Simulation summary

rhombohedral Mg4Rh3Ir (R-3m, rhombohedral)
functional: PET-OMat-S (machine-learned potential)
formation energy: -0.39 eV/atom

monoclinic SnC3Si6 (Cm, monoclinic)
functional: DFT-PBEsol
formation energy: 0.31 eV/atom

KInCl3 (R3)
functional: WC
formation energy: -1.44 eV/atom

Ta5Hg (P4/mmm)
functional: DFT (LDA)
formation energy: 0.17 eV/atom

triclinic Ga6N2P2SbAs (P1, triclinic)
functional: DFT (r2SCAN)
formation energy: -0.28 eV/atom

orthorhombic Cu2ZnGeS2Se2 (Fmm2, orthorhombic)
functional: DFT-PBEsol
formation energy: -0.41 eV/atom

tetragonal SrCuIn2Ge (I4mm, tetragonal)
functional: hybrid DFT (HSE06)
formation energy: -0.38 eV/atom

monoclinic Ba5Sb2P2 (Cc, monoclinic)
functional: DFT-PBEsol
formation energy: -1.06 eV/atom

tetragonal LaCo2BGe (I4mm, tetragonal)
functional: hybrid DFT (HSE06)
remark: doubtful: it includes the strain energy of another functional's geometry
formation energy: -0.27 eV/atom

triclinic TlCdInI3Br3 (P1, triclinic)
functional: MACE-MPA-0 (machine-learned potential)
formation energy: -0.88 eV/atom

orthorhombic ordered AlP0.25Sb0.75 (Amm2, orthorhombic)
functional: AM05
remark: doubtful: it includes the strain energy of another functional's geometry
formation energy: -0.14 eV/atom

orthorhombic RaBe2AsP (Cmcm, orthorhombic)
functional: BEEF-vdW
formation energy: -0.60 eV/atom

monoclinic As3PS6 (Pm, monoclinic)
functional: DFT (r2SCAN)
remark: doubtful: it includes the strain energy of another functional's geometry
formation energy: -0.08 eV/atom

NiCu5Sn2 (Amm2)
functional: DFT-PBEsol
formation energy: -0.05 eV/atom

monoclinic La2CuAgPt4Zn4 (P2/m, monoclinic)
functional: rev-vdW-DF2
remark: doubtful: it includes the strain energy of another functional's geometry
formation energy: -0.62 eV/atom

monoclinic TaV2N (C2/m, monoclinic)
functional: vdW-DF3-opt1
formation energy: -0.86 eV/atom